Task: estimate the DFT (r2SCAN) result for interstitial boron (B$_\text{i}$) diffusion in dipalladium silicide (Pd$_{2}$Si) (space group P$\bar{6}$2m, No. 189) (B adjacent to 4 Pd and 2 Si at the highest saddle of the three-dimensional diffusion path, with host Si shifted out of lattice positions) (remark: rough, from a coarse k-mesh).
Answer: defect relaxation volume 13.5 Å³

Q: What does hybrid DFT (HSE06) give for Mg on Sc's site next to Mg on Sc's site in cubic Sc2O3 (space group Ia-3) (in its lowest form at each charge) (remark: not checked against measurements)?
A: The Ω$_{rel}$ at q = 0 is -1.9 Å³, the biaxial strain coefficient of the defect formation energy ((001) plane, tensile positive), lowest value over all orientations, charge state 0 is -33 meV/%, the largest (most positive or least negative) strain derivative of the formation energy among defect orientations, (001) biaxial tension, q = 0 is 127 meV/%, the strain sensitivity of the defect formation energy under [110] uniaxial tensile stress, signed minimum over orientations (q = 0) is -19 meV/% and the strain sensitivity of the defect formation energy under [110] uniaxial tensile stress, signed maximum over orientations (q = 0) is 97 meV/%.

Task: estimate the hybrid DFT (HSE06) result for a pair made of a vacant oxygen site and fluorine substituting for oxygen in zircon (ZrSiO$_{4}$) (most stable configuration of each charge state) (remark: not checked against measurements).
Answer: relaxation volume ΔV$_{rel}$ of the -1 charge state, Fermi energy at the valence band edge 0.1 Å³, V$_{rel}$ (q = -1, E$_{F}$ = CBM) -4.3 Å³, gradient of formation energy against tensile biaxial strain, (001) plane, charge -1, p-type limit (E$_{F}$ at VBM) -6 meV/%, strain derivative of the defect formation energy for uniaxial stress along [100] (tensile strain positive), charge state -1, E$_{F}$ at the VBM, minimum over defect orientations -23 meV/% and maximum strain derivative of the defect formation energy over orientations, uniaxial tension along [100], charge state -1, Fermi level at the VBM 17 meV/%

Q: What does DD-r2SCAN give for a pair made of vanadium substituting for silicon and magnesium substituting for silicon in 4H-carborundum (most stable configuration of each charge state) (remark: not checked against measurements)?
A: The relaxation volume ΔV$_{rel}$ of the -2 charge state, Fermi energy at the valence band edge is 12.0 Å³, the V$_{rel}$ (q = -2, E$_{F}$ = CBM) is 11.0 Å³, the gradient of formation energy against tensile biaxial strain, (001) plane, charge -2, p-type limit (E$_{F}$ at VBM) is -266 meV/%, the strain derivative of the defect formation energy for uniaxial stress along [100] (tensile strain positive), charge state -2, E$_{F}$ at the VBM, minimum over defect orientations is -126 meV/% and the maximum strain derivative of the defect formation energy over orientations, uniaxial tension along [100], charge state -2, Fermi level at the VBM is -66 meV/%.

Q: What does hybrid DFT (HSE06) give for interstitial Ni in cubic Y2O3 (space group Ia-3) (in the lowest form on its migration path) (remark: not checked against measurements)?
A: The Ω$_{rel}$ at q = 0 is 11.5 Å³.

Task: estimate the DD-r2SCAN result for a pair made of magnesium on a lattice site and aluminum on a lattice site in carbon (C) (space group Fd$\bar{3}$m, No. 227) (most stable configuration of each charge state).
Answer: relaxation volume ΔV$_{rel}$ of the +1 charge state, Fermi energy at the valence band edge 16.7 Å³, V$_{rel}$ (q = +1, E$_{F}$ = CBM) 17.6 Å³, gradient of formation energy against tensile biaxial strain, (001) plane, charge +1, p-type limit (E$_{F}$ at VBM) -873 meV/%, strain derivative of the defect formation energy for uniaxial stress along [110] (tensile strain positive), charge state +1, E$_{F}$ at the VBM, minimum over defect orientations -506 meV/% and maximum strain derivative of the defect formation energy over orientations, uniaxial tension along [110], charge state +1, Fermi level at the VBM -358 meV/%

Q: What does hybrid DFT (HSE06) give for Ge on Si's site next to a vacancy of O in α-quartz SiO2 (space group P3221) (in its lowest form at each charge) (remark: not checked against measurements)?
A: The Ω$_{rel}$ at q = 0 is -8.9 Å³, the dE_f/dε for biaxial strain in the (001) plane, tension positive, q = 0 is 33 meV/%, the strain sensitivity of the defect formation energy under [100] uniaxial tensile stress, signed minimum over orientations (q = 0) is 2 meV/% and the strain sensitivity of the defect formation energy under [100] uniaxial tensile stress, signed maximum over orientations (q = 0) is 41 meV/%.

Task: estimate the DFT (r2SCAN) result for a pair made of zinc substituting for aluminum and carbon substituting for nitrogen in wurtzite aluminium nitride (space group P6$_{3}$mc, No. 186) (most stable configuration of each charge state) (remark: the spin is unsure; not checked against measurements).
Answer: Ω$_{rel}$ at q = 0 6.4 Å³, dE_f/dε for biaxial strain in the (001) plane, tension positive, q = 0 -226 meV/% and ∂E$_{form}$/∂ε for [100] uniaxial loading with free lateral relaxation, tensile strain positive, charge 0 -81 meV/%

Task: estimate the DFT (r2SCAN) result for a pair made of tin substituting for zinc and silicon substituting for zinc in B4 zinc monoxide (most stable configuration of each charge state) (remark: not checked against measurements).
Answer: relaxation volume ΔV$_{rel}$ of the +2 charge state, Fermi energy at the valence band edge 11.4 Å³, V$_{rel}$ (q = +2, E$_{F}$ = CBM) 14.7 Å³, gradient of formation energy against tensile biaxial strain, (001) plane, charge +2, p-type limit (E$_{F}$ at VBM) -76 meV/%, strain derivative of the defect formation energy for uniaxial stress along [100] (tensile strain positive), charge state +2, E$_{F}$ at the VBM, minimum over defect orientations -32 meV/% and maximum strain derivative of the defect formation energy over orientations, uniaxial tension along [100], charge state +2, Fermi level at the VBM 5 meV/%

Q: What does DD-r2SCAN give for a pair made of gallium substituting for germanium and aluminum substituting for germanium in rutile germanium(IV) oxide (most stable configuration of each charge state) (remark: the pair may not be bound; not checked against measurements)?
A: The relaxation volume ΔV$_{rel}$ of the -2 charge state, Fermi energy at the valence band edge is 3.9 Å³, the V$_{rel}$ (q = -2, E$_{F}$ = CBM) is -12.8 Å³, the gradient of formation energy against tensile biaxial strain, (001) plane, charge -2, p-type limit (E$_{F}$ at VBM) is -93 meV/% and the strain sensitivity of the charged-state formation energy at the VBM, q = -2, uniaxial tensile stress along [100], signed per unit tensile strain is -24 meV/%.

Task: estimate the DD-r2SCAN result for a pair made of molybdenum substituting for indium and carbon substituting for oxygen in c-diindium trioxide (most stable configuration of each charge state) (remark: not checked against measurements).
Answer: relaxation volume ΔV$_{rel}$ of the +3 charge state, Fermi energy at the valence band edge 4.8 Å³, V$_{rel}$ (q = +3, E$_{F}$ = CBM) 21.8 Å³, min. slope of formation energy vs. (001) biaxial tensile strain across orientational variants of the defect, q = +3, E$_{F}$ = VBM -115 meV/%, largest (most positive) strain derivative of the formation energy among defect orientations, (001) biaxial tension, charge state +3, Fermi level at the valence band maximum 28 meV/%, strain derivative of the defect formation energy for uniaxial stress along [110] (tensile strain positive), charge state +3, E$_{F}$ at the VBM, minimum over defect orientations -68 meV/% and maximum strain derivative of the defect formation energy over orientations, uniaxial tension along [110], charge state +3, Fermi level at the VBM 22 meV/%

Task: estimate the hybrid DFT (HSE06) result for a pair made of tellurium on a lattice site and tellurium on a lattice site in c-elemental silicon (most stable configuration of each charge state).
Answer: relaxation volume ΔV$_{rel}$ of the +2 charge state, Fermi energy at the valence band edge 26.0 Å³, V$_{rel}$ (q = +2, E$_{F}$ = CBM) 20.3 Å³, gradient of formation energy against tensile biaxial strain, (001) plane, charge +2, p-type limit (E$_{F}$ at VBM) -200 meV/%, strain derivative of the defect formation energy for uniaxial stress along [110] (tensile strain positive), charge state +2, E$_{F}$ at the VBM, minimum over defect orientations -117 meV/% and maximum strain derivative of the defect formation energy over orientations, uniaxial tension along [110], charge state +2, Fermi level at the VBM -69 meV/%

Q: What does DFT (r2SCAN) give for a pair made of yttrium substituting for hafnium and phosphorus substituting for silicon in hafnon (hafnium(IV) silicate) (most stable configuration of each charge state) (remark: not checked against measurements)?
A: The relaxation volume ΔV$_{rel}$ of the -2 charge state, Fermi energy at the valence band edge is 14.3 Å³, the V$_{rel}$ (q = -2, E$_{F}$ = CBM) is 6.3 Å³, the gradient of formation energy against tensile biaxial strain, (001) plane, charge -2, p-type limit (E$_{F}$ at VBM) is -199 meV/%, the strain derivative of the defect formation energy for uniaxial stress along [100] (tensile strain positive), charge state -2, E$_{F}$ at the VBM, minimum over defect orientations is -97 meV/% and the maximum strain derivative of the defect formation energy over orientations, uniaxial tension along [100], charge state -2, Fermi level at the VBM is -91 meV/%.

Task: estimate the DD-r2SCAN result for a pair made of antimony substituting for tin and nitrogen substituting for oxygen in rutile tin(IV) oxide (most stable configuration of each charge state) (remark: not checked against measurements).
Answer: relaxation volume ΔV$_{rel}$ of the +1 charge state, Fermi energy at the valence band edge -0.1 Å³ and V$_{rel}$ (q = +1, E$_{F}$ = CBM) 8.5 Å³

Task: estimate the DFT (r2SCAN) result for the V_W–Cl complex in tungsten monocarbide (WC) (space group P$\bar{6}$m2, No. 187) (Cl surrounded by 5 W and 5 C, with matrix C pushed off the regular sites) (remark: rough, from a coarse k-mesh).
Answer: defect relaxation volume 5.7 Å³

Task: estimate the DFT (PBEsol) result for a molybdenum interstitial defect in boron nitride (BN) (space group F$\bar{4}$3m, No. 216) (lowest-energy state along the hop path) (remark: a rival form or path lies close; not checked against measurements).
Answer: relaxation volume ΔV$_{rel}$ of the +2 charge state, Fermi energy at the valence band edge 24.1 Å³ and V$_{rel}$ (q = +2, E$_{F}$ = CBM) 25.0 Å³

Q: What does hybrid DFT (HSE06) give for a pair made of silicon substituting for gallium and iron substituting for gallium in β-gallium sesquioxide (space group C2/m, No. 12) (most stable configuration of each charge state) (remark: not checked against measurements)?
A: The Ω$_{rel}$ at q = 0 is 0.2 Å³.

Q: What does HSEsol give for a pair made of zinc substituting for aluminum and yttrium substituting for aluminum in alpha-aluminum(III) oxide (most stable configuration of each charge state) (remark: not checked against measurements)?
A: The relaxation volume ΔV$_{rel}$ of the +1 charge state, Fermi energy at the valence band edge is 18.3 Å³ and the V$_{rel}$ (q = +1, E$_{F}$ = CBM) is 26.2 Å³.

Q: What does hybrid DFT (HSE06) give for zinc substituting for aluminum in rhombohedral lanthanum aluminium oxide (space group R$\bar{3}$c, No. 167) (most stable configuration of each charge state) (remark: rough, as the host's stress is far from linear; not checked against measurements)?
A: The relaxation volume ΔV$_{rel}$ of the -1 charge state, Fermi energy at the valence band edge is 9.7 Å³, the V$_{rel}$ (q = -1, E$_{F}$ = CBM) is 11.2 Å³, the gradient of formation energy against tensile biaxial strain, (001) plane, charge -1, p-type limit (E$_{F}$ at VBM) is -205 meV/% and the strain sensitivity of the charged-state formation energy at the VBM, q = -1, uniaxial tensile stress along [100], signed per unit tensile strain is -45 meV/%.

Q: What does DFT (r2SCAN) give for interstitial argon (Ar$_\text{i}$) diffusion in tantalum heminitride (Ta$_{2}$N) (space group P$\bar{3}$1m, No. 162) (Ar surrounded by 4 Ta and 3 N at the rate-determining saddle point for three-dimensional diffusion) (remark: rough, from a coarse k-mesh)?
A: The defect relaxation volume is 22.0 Å³.

Q: What does hybrid DFT (HSE06) give for a pair made of a vacant oxygen site and lutetium substituting for hafnium in monoclinic hafnium(IV) oxide (most stable configuration of each charge state) (remark: not checked against measurements)?
A: The relaxation volume ΔV$_{rel}$ of the -1 charge state, Fermi energy at the valence band edge is 3.8 Å³, the V$_{rel}$ (q = -1, E$_{F}$ = CBM) is 3.8 Å³, the gradient of formation energy against tensile biaxial strain, (001) plane, charge -1, p-type limit (E$_{F}$ at VBM) is -112 meV/% and the strain sensitivity of the charged-state formation energy at the VBM, q = -1, uniaxial tensile stress along [100], signed per unit tensile strain is -65 meV/%.

Q: What does hybrid DFT (HSE06) give for a pair made of a vacant oxygen site and chlorine substituting for oxygen in cuprite (red copper oxide) (most stable configuration of each charge state) (remark: not checked against measurements)?
A: The relaxation volume ΔV$_{rel}$ of the +1 charge state, Fermi energy at the valence band edge is 2.3 Å³, the V$_{rel}$ (q = +1, E$_{F}$ = CBM) is 6.2 Å³, the min. slope of formation energy vs. (001) biaxial tensile strain across orientational variants of the defect, q = +1, E$_{F}$ = VBM is -6 meV/%, the largest (most positive) strain derivative of the formation energy among defect orientations, (001) biaxial tension, charge state +1, Fermi level at the valence band maximum is -3 meV/%, the strain derivative of the defect formation energy for uniaxial stress along [110] (tensile strain positive), charge state +1, E$_{F}$ at the VBM, minimum over defect orientations is -7 meV/% and the maximum strain derivative of the defect formation energy over orientations, uniaxial tension along [110], charge state +1, Fermi level at the VBM is 3 meV/%.

Q: What does DFT (r2SCAN) give for a pair made of zinc substituting for gallium and lithium substituting for gallium in hexagonal gallium mononitride (most stable configuration of each charge state) (remark: the pair may not be bound; not checked against measurements)?
A: The relaxation volume ΔV$_{rel}$ of the -2 charge state, Fermi energy at the valence band edge is 3.2 Å³, the V$_{rel}$ (q = -2, E$_{F}$ = CBM) is -8.2 Å³, the gradient of formation energy against tensile biaxial strain, (001) plane, charge -2, p-type limit (E$_{F}$ at VBM) is -13 meV/%, the strain derivative of the defect formation energy for uniaxial stress along [100] (tensile strain positive), charge state -2, E$_{F}$ at the VBM, minimum over defect orientations is -18 meV/% and the maximum strain derivative of the defect formation energy over orientations, uniaxial tension along [100], charge state -2, Fermi level at the VBM is 2 meV/%.

Task: estimate the hybrid DFT (HSE06) result for a pair made of a vacant gallium site and silicon substituting for gallium in zinc blende gallium monophosphide (most stable configuration of each charge state) (remark: not checked against measurements).
Answer: relaxation volume ΔV$_{rel}$ of the -2 charge state, Fermi energy at the valence band edge -17.2 Å³, V$_{rel}$ (q = -2, E$_{F}$ = CBM) -10.7 Å³, min. slope of formation energy vs. (001) biaxial tensile strain across orientational variants of the defect, q = -2, E$_{F}$ = VBM 92 meV/%, largest (most positive) strain derivative of the formation energy among defect orientations, (001) biaxial tension, charge state -2, Fermi level at the valence band maximum 115 meV/%, strain derivative of the defect formation energy for uniaxial stress along [110] (tensile strain positive), charge state -2, E$_{F}$ at the VBM, minimum over defect orientations 38 meV/% and maximum strain derivative of the defect formation energy over orientations, uniaxial tension along [110], charge state -2, Fermi level at the VBM 57 meV/%

Q: What does hybrid DFT (HSE06) give for interstitial Hf in anatase TiO2 (space group I41/amd) (in the lowest form on its migration path) (remark: not checked against measurements)?
A: The relaxation volume ΔV$_{rel}$ of the +4 charge state, Fermi energy at the valence band edge is 25.8 Å³ and the V$_{rel}$ (q = +4, E$_{F}$ = CBM) is 25.0 Å³.

Task: estimate the hybrid DFT (HSE06) result for interstitial Mo in zinc-blende GaAs (space group F-43m) (in its lowest form at each charge).
Answer: Ω$_{rel}$ at q = 0 6.2 Å³, dE_f/dε for biaxial strain in the (001) plane, tension positive, q = 0 -32 meV/% and ∂E$_{form}$/∂ε for [110] uniaxial loading with free lateral relaxation, tensile strain positive, charge 0 -16 meV/%

Task: estimate the hybrid DFT (HSE06) result for a pair made of sulfur substituting for phosphorus and magnesium substituting for indium in cubic indium monophosphide (space group F$\bar{4}$3m, No. 216) (most stable configuration of each charge state).
Answer: Ω$_{rel}$ at q = 0 -2.6 Å³, dE_f/dε for biaxial strain in the (001) plane, tension positive, q = 0 10 meV/%, strain sensitivity of the defect formation energy under [110] uniaxial tensile stress, signed minimum over orientations (q = 0) 4 meV/% and strain sensitivity of the defect formation energy under [110] uniaxial tensile stress, signed maximum over orientations (q = 0) 6 meV/%

Task: estimate the DFT (r2SCAN) result for interstitial Cl in TiB2 (space group P6/mmm) (most stable site, Cl next to 1 B and 3 Ti) (remark: rough, from a coarse k-mesh).
Answer: defect relaxation volume 21.8 Å³

Task: estimate the hybrid DFT (HSE06) result for a pair made of a vacant antimony site and gallium on the antimony site in zinc blende gallium(III) antimonide (most stable configuration of each charge state) (remark: not checked against measurements).
Answer: Ω$_{rel}$ at q = 0 -21.3 Å³, biaxial strain coefficient of the defect formation energy ((001) plane, tensile positive), lowest value over all orientations, charge state 0 41 meV/%, largest (most positive or least negative) strain derivative of the formation energy among defect orientations, (001) biaxial tension, q = 0 126 meV/%, strain sensitivity of the defect formation energy under [110] uniaxial tensile stress, signed minimum over orientations (q = 0) -15 meV/% and strain sensitivity of the defect formation energy under [110] uniaxial tensile stress, signed maximum over orientations (q = 0) 137 meV/%

Task: estimate the DFT (r2SCAN) result for the V_Ti–Ar complex in titanium disilicide (TiSi$_{2}$) (space group Fddd, No. 70) (4 Ti and 10 Si around Ar, with one Si hop giving V_Si + Si_Ti) (remark: rough, from a coarse k-mesh).
Answer: defect relaxation volume 13.7 Å³

Q: What does hybrid DFT (HSE06) give for a pair made of carbon substituting for arsenic and beryllium substituting for boron in cubic boron monoarsenide (space group F$\bar{4}$3m, No. 216) (most stable configuration of each charge state) (remark: not checked against measurements)?
A: The relaxation volume ΔV$_{rel}$ of the -1 charge state, Fermi energy at the valence band edge is -10.5 Å³, the V$_{rel}$ (q = -1, E$_{F}$ = CBM) is -9.4 Å³, the gradient of formation energy against tensile biaxial strain, (001) plane, charge -1, p-type limit (E$_{F}$ at VBM) is 145 meV/%, the strain derivative of the defect formation energy for uniaxial stress along [110] (tensile strain positive), charge state -1, E$_{F}$ at the VBM, minimum over defect orientations is 67 meV/% and the maximum strain derivative of the defect formation energy over orientations, uniaxial tension along [110], charge state -1, Fermi level at the VBM is 76 meV/%.

Task: estimate the DD-r2SCAN result for a pair made of silicon substituting for hafnium and magnesium substituting for hafnium in hafnium zirconate (HfZrO$_{4}$) (space group Pc, No. 7) (ordered alloy, lowest-energy configuration for each charge state) (remark: not checked against measurements).
Answer: relaxation volume ΔV$_{rel}$ of the -2 charge state, Fermi energy at the valence band edge 7.2 Å³, V$_{rel}$ (q = -2, E$_{F}$ = CBM) 2.8 Å³, gradient of formation energy against tensile biaxial strain, (001) plane, charge -2, p-type limit (E$_{F}$ at VBM) -151 meV/% and strain sensitivity of the charged-state formation energy at the VBM, q = -2, uniaxial tensile stress along [100], signed per unit tensile strain -27 meV/%